Calculated properties

Ag5 Nb1 (space group P4/mmm) (at the lattice parameters of ZrAg5) was studied in r2SCAN, where its avg. NN distance rNN equals 2.926 angstrom and its avg. NN distance at the Nb site (12 neighbors) equals 2.966 angstrom.
Within r2SCAN+rVV10, 2H-tungsten diselenide (under +1.12% shear between [11-20] and [1-100]) is found to have an avg. NN distance rNN of 2.530 angstrom, a shortest Se–X distance (X in the first shell) of 2.530 angstrom and a maximum distance from Se to its first-shell neighbors of 2.539 angstrom.
Au4 Ge3 Si1 Y4 (space group Cm) (ε_biax = +2.4% in the (010) plane, all other strains zero) was studied in r2SCAN, where its avg. NN distance rNN equals 2.739 angstrom, its shortest Si–X distance (X in the first shell) equals 2.540 angstrom and its maximum distance from Si to its first-shell neighbors equals 2.547 angstrom.
Within r2SCAN, Al1 Mo1 V2 (space group P4_2/mmc) (-1.5% strain along [110], no Poisson relaxation) is found to have an avg. NN distance rNN of 2.463 angstrom, a shortest Mo–X distance (X in the first shell) of 2.457 angstrom and a maximum distance from Mo to its first-shell neighbors of 2.963 angstrom.
Within r2SCAN, La1 Pb2 Ru2 Sr1 (space group P4mm) (at the lattice parameters of SrLaRu2Ge2) is found to have an avg. NN distance rNN of 2.813 angstrom and an avg. NN distance at the Pb site (4 neighbors) of 2.681 angstrom.
Cd5Be3S7Te (space group Cm) (-3% uniaxial strain along [010], other dimensions held) was studied in HSE06, where its avg. NN distance rNN equals 2.255 angstrom, its shortest Be–X distance (X in the first shell) equals 2.050 angstrom and its maximum distance from Be to its first-shell neighbors equals 2.375 angstrom.
Cu1 S1 Te1 Y1 (space group P2_1/c) (under +2.25% shear between [010] and [100]) was studied in HSE06, where its avg. NN distance rNN equals 2.491 angstrom, its shortest Cu–X distance (X in the first shell) equals 2.294 angstrom and its maximum distance from Cu to its first-shell neighbors equals 2.679 angstrom.
Within r2SCAN, Al3 Cu2 (space group P-3m1) (+2.4% strain along [1-100], no Poisson relaxation) is found to have an avg. NN distance rNN of 2.462 angstrom, a shortest Al–X distance (X in the first shell) of 2.448 angstrom and a maximum distance from Al to its first-shell neighbors of 3.005 angstrom.
ZnGaSnBi3 (space group Imm2) (+6.75% shear strain between [001] and [100]) was studied in r2SCAN, where its avg. NN distance rNN equals 2.755 angstrom, its shortest Zn–X distance (X in the first shell) equals 2.691 angstrom and its maximum distance from Zn to its first-shell neighbors equals 2.753 angstrom.
Within PBEsol, BeO (space group P42/mnm) (+1% biaxial strain in the (001) plane, other dimensions held) is found to have an avg. NN distance rNN of 1.626 angstrom, a shortest Be–X distance (X in the first shell) of 1.626 angstrom and a maximum distance from Be to its first-shell neighbors of 1.685 angstrom.
theta-Al2Cu (space group I4/mcm) (+2.4% biaxial strain in the (100) plane, other dimensions held) was studied in r2SCAN, where its avg. NN distance rNN equals 2.545 angstrom, its shortest Cu–X distance (X in the first shell) equals 2.464 angstrom and its maximum distance from Cu to its first-shell neighbors equals 2.592 angstrom.
TiNi2Sb (space group Fm-3m) (on the lattice of ZrNi2Sb) was studied in PBEsol, where its avg. NN distance rNN equals 2.701 angstrom and its avg. NN distance at the Ti site (8 neighbors) equals 2.701 angstrom.
Mo1 Nb1 S8 W2 (space group Pmm2) (under +1.2% shear between [001] and [100]) was studied in r2SCAN+D3(BJ), where its avg. NN distance rNN equals 2.408 angstrom, its shortest S–X distance (X in the first shell) equals 2.404 angstrom and its maximum distance from S to its first-shell neighbors equals 2.449 angstrom.
Within HSE06, Ca2 Sb2 Se1 Sr2 (space group I4/mmm) (at the lattice parameters of Ba2Ca2Sb2Se) is found to have an avg. NN distance rNN of 3.057 angstrom and a mean first-shell distance at the Sr site of 3.204 angstrom.
Within r2SCAN, Al4 As4 Hg1 S1 (space group R3m) (at the lattice parameters of HgGa4As4S) is found to have an avg. NN distance rNN of 2.425 angstrom and an avg. NN distance at the Al site (4 neighbors) of 2.447 angstrom.
Co4 Re1 Ti1 (space group F-43m) (at the lattice parameters of TiMnCo4) was studied in r2SCAN, where its avg. NN distance rNN equals 2.480 angstrom and its avg. NN distance at the Re site (16 neighbors) equals 2.787 angstrom.
Within r2SCAN, Ba2LaTaO6 (space group P21/c) (+4.5% shear strain between [001] and [010]) is found to have an avg. NN distance rNN of 2.182 angstrom, a shortest Ta–X distance (X in the first shell) of 1.995 angstrom and a maximum distance from Ta to its first-shell neighbors of 2.018 angstrom.
Co3 Cu1 Pt2 (space group C2/m) (ε_biax = -2.25% in the (001) plane, all other strains zero) was studied in r2SCAN, where its avg. NN distance rNN equals 2.477 angstrom, its shortest Pt–X distance (X in the first shell) equals 2.561 angstrom and its maximum distance from Pt to its first-shell neighbors equals 2.786 angstrom.
Ba3 Ge1 O1 (space group Pm-3m) (at the lattice parameters of Ba3SiO) was studied in r2SCAN, where its avg. NN distance rNN equals 2.903 angstrom and its avg. NN distance at the Ge site (12 neighbors) equals 3.791 angstrom.
Within HSE06, As1 Cs2 Mg4 Rb2 Sb3 (space group I4mm) (at the lattice parameters of Cs2K2Mg4Sb3As) is found to have an avg. NN distance rNN of 3.110 angstrom and an avg. NN distance at the Rb site (8 neighbors) of 3.745 angstrom.
Ta4VW (space group C2/m) (+1.5% shear strain between [010] and [001]) was studied in r2SCAN, where its avg. NN distance rNN equals 2.745 angstrom, its shortest Ta–X distance (X in the first shell) equals 2.743 angstrom and its maximum distance from Ta to its first-shell neighbors equals 3.342 angstrom.
Within r2SCAN, Cu2 Fe1 Ni1 Zr8 (space group P422) (under +1.8% shear between [001] and [110]) is found to have an avg. NN distance rNN of 2.705 angstrom, a shortest Zr–X distance (X in the first shell) of 2.721 angstrom and a maximum distance from Zr to its first-shell neighbors of 3.473 angstrom.
Li2Ga2SiS6 (space group Cc) (on the lattice of Li2In2SiS6) was studied in HSE06, where its avg. NN distance rNN equals 2.266 angstrom and its avg. NN distance at the Ga site (4 neighbors) equals 2.335 angstrom.
epsilon-Fe2N-type ditungsten carbide (+1.6% strain along [0001], no Poisson relaxation) was studied in r2SCAN, where its avg. NN distance rNN equals 2.113 angstrom, its shortest W–X distance (X in the first shell) equals 2.108 angstrom and its maximum distance from W to its first-shell neighbors equals 2.130 angstrom.
Within r2SCAN+rVV10, Ge6 Se3 Sn1 Te4 (space group R3m) (ε_biax = +1.5% in the (0001) plane, all other strains zero) is found to have an avg. NN distance rNN of 2.796 angstrom, a shortest Se–X distance (X in the first shell) of 2.703 angstrom and a maximum distance from Se to its first-shell neighbors of 3.151 angstrom.
hexagonal cadmium sulfide (under +1.5% shear between [0001] and [11-20]) was studied in HSE06, where its avg. NN distance rNN equals 2.548 angstrom, its shortest Cd–X distance (X in the first shell) equals 2.548 angstrom and its maximum distance from Cd to its first-shell neighbors equals 2.556 angstrom.
CsKTeSe (space group P3m1) (+2.4% uniaxial strain along [11-20], other dimensions held) was studied in HSE06, where its avg. NN distance rNN equals 3.099 angstrom, its shortest Te–X distance (X in the first shell) equals 2.589 angstrom and its maximum distance from Te to its first-shell neighbors equals 2.589 angstrom.
Within r2SCAN, Bi1 La3 Se2 (space group P-3m1) (ε_biax = +1.5% in the (0001) plane, all other strains zero) is found to have an avg. NN distance rNN of 3.151 angstrom, a shortest Bi–X distance (X in the first shell) of 3.285 angstrom and a maximum distance from Bi to its first-shell neighbors of 3.285 angstrom.
Within r2SCAN+D3(BJ), Bi2 Ge3 O9 (space group P6_3/m) (ε_biax = -3.6% in the (11-20) plane, all other strains zero) is found to have an avg. NN distance rNN of 1.785 angstrom, a shortest O–X distance (X in the first shell) of 1.716 angstrom and a maximum distance from O to its first-shell neighbors of 1.790 angstrom.
Pb3 Pt2 (space group P-3m1) (at the lattice parameters of Pt2In3) was studied in r2SCAN, where its avg. NN distance rNN equals 2.711 angstrom and its mean first-shell distance at the Pb site equals 2.978 angstrom.
Within HSE06, Pb2RuBiO6 (space group Fm-3m) (on the lattice of Ba2RuBiO6) is found to have an avg. NN distance rNN of 2.189 angstrom and an avg. NN distance at the Pb site (12 neighbors) of 2.997 angstrom.
Within r2SCAN+D3(BJ), S2 Se4 Sn2 Ta1 (space group C2/m) (under +1.5% shear between [010] and [100]) is found to have an avg. NN distance rNN of 2.576 angstrom, a shortest S–X distance (X in the first shell) of 2.556 angstrom and a maximum distance from S to its first-shell neighbors of 2.610 angstrom.